DFT (PBEsol) run on ordered Mg0.6Zn0.4O in R-3m, No. 166, neutral magnesium antisite on the zinc site, 40-atom supercell finished: mean outward shift of the defect site's first shell of neighbours = -0.021 Å, largest shift of a host atom = 0.026 Å
DFT (PBEsol) run on ordered Si0.5Ge1.5N2O in P1, No. 1, neutral nitrogen vacancy defect (site 1 of 4), 30-atom supercell finished: mean outward shift of the defect site's first shell of neighbours = -0.101 Å, largest shift of a host atom = 0.229 Å